rev-vdW-DF2 run on the reaction SiI3CH3* → CH3* + SiI3* on Mo(110) (remark: this method missed its lab check; it probably has a faster way to split; only an estimate, as no saddle converged; a reactant or product has no intact minimum) finished: TS energy vs. gas-phase reactant = -1.11 eV
RPBE//rev-vdW-DF2 run on dissociation of adsorbed CO₂ into adsorbed CO and O on O-precovered Rh(211) (15.0 O atoms per nm²), slab area 1.07 × 10⁻¹⁴ cm² per cell (remark: the barrier may be too high, as the path starts above the reactants' lowest state; the layer rearranges into a higher form than its reference, and a lower one may exist; the search may have missed a lower arrangement of the layer) finished: TS energy vs. gas-phase reactant = 3.30 eV
r²SCAN+rVV10//rev-vdW-DF2 run on the reaction Ni(Me-amd)2* → Ni(Me-amd)* + Me-amd* on Ni-terminated δ-Ni2Si(100) (axes b < a < c) precovered with 6.4 CH3 per nm², 1.57 nm² cell, Me-amd: N,N'-dimethylacetamidinate (remark: the same calculation in rev-vdW-DF2 missed its lab check on clean surfaces' barriers; the barrier may be too high, as the path starts above the reactants' lowest state; the saddle has no imaginary mode on a rigid slab; the surface itself rearranges; the layer rearranges into a higher form than its reference, and a lower one may exist; DFT didn't follow the whole path; the saddle is mainly another motion than the bond's breaking) finished: TS energy vs. gas-phase reactant = -1.20 eV
RPBE//rev-vdW-DF2 run on reaction Al(iPr-amd)Cl2* → Al(iPr-amd)Cl* + Cl* on Al/Co-terminated CoAl(110), iPr-amd: N,N'-diisopropylacetamidinate finished: TS energy vs. gas-phase reactant = 1.10 eV
RPBE//rev-vdW-DF2 run on bond scission of adsorbed SiCl₃CH₃ that gives SiCl₂CH₃* and Cl* on tungsten (110) finished: TS energy vs. gas-phase reactant = 0.83 eV
RPBE//rev-vdW-DF2 run on reaction Ru(EtCp)2* → Ru(EtCp)* + (EtCp)* on Ru/Si-terminated CsCl-type RuSi(110) (remark: the saddle is mainly another motion than the bond's breaking) finished: TS energy vs. gas-phase reactant = 3.11 eV
r²SCAN+rVV10//rev-vdW-DF2 run on decomposition of adsorbed Ru(CO)₅ to adsorbed Ru(CO)₄ and adsorbed CO on the Ru(0001) surface (remark: the same calculation in rev-vdW-DF2 missed its lab check; it probably has a faster way to split; a reactant or product has no intact minimum) finished: TS energy vs. gas-phase reactant = -5.23 eV
RPBE//rev-vdW-DF2 run on the reaction CH3CHCH2* → CH2CHCH2* + H* on Si-terminated CoSi2(111) finished: TS energy vs. gas-phase reactant = 0.81 eV
RPBE//rev-vdW-DF2 run on the reaction BH2N(C(CH3)(NCH(CH3)2))(CH(CH3)2)* → BHN(C(CH3)(NCH(CH3)2))(CH(CH3)2)* + H* on Co(0001) finished: TS energy vs. gas-phase reactant = 0.99 eV
RPBE//rev-vdW-DF2 run on reaction Cu(iPr-amd)* → Cu(CH3CH(CH2)NC(CH3)NCH(CH3)CH3)* + H* on Al-terminated θ-CuAl2(001) precovered with 21.9 Cu per nm², 1.83 nm² cell, iPr-amd: N,N'-diisopropylacetamidinate (remark: the surface itself rearranges; counts from the reactant's rearranged layer; the top may be too high, as its layer is in a higher form than the reactant's; the layer is metastable) finished: TS energy vs. gas-phase reactant = -0.78 eV
r²SCAN+rVV10//rev-vdW-DF2 run on the reaction SiH3N(CH3)2* → N(CH3)2* + SiH3* on Si-terminated tetragonal MoSi2(112) precovered with 12.1 O per nm², 1.24 nm² cell (remark: the same calculation in rev-vdW-DF2 missed its lab check on clean surfaces' barriers; the layer has a lower arrangement that the search missed; the surface itself rearranges; may include a further rebuilding of the surface; any barrier to entering the layer is left out) finished: TS energy vs. gas-phase reactant = -0.11 eV
RPBE//rev-vdW-DF2 run on reaction Zn(C2H5)(hfac)* → Zn(hfac)* + C2H5* on Cu(111), hfac: hexafluoroacetylacetonate (remark: the top lies below the separated reactants or products) finished: TS energy vs. gas-phase reactant = 0.40 eV